Simulation summary

## ordered InAs0.875Sb0.125 (space group I-42m), neutral Sb_As (site 2 of 3), 32-atom supercell, elemental reference states
mBEEF results
remark: doubtful: it includes the strain energy of another functional's geometry
defect formation enthalpy ΔH_f: 0.45 eV

## Zr2PdNi3In2 (space group P-4m2), neutral Zr_In, 32-atom supercell, elemental reference states
r2SCAN+rVV10 results
defect formation enthalpy ΔH_f: 0.53 eV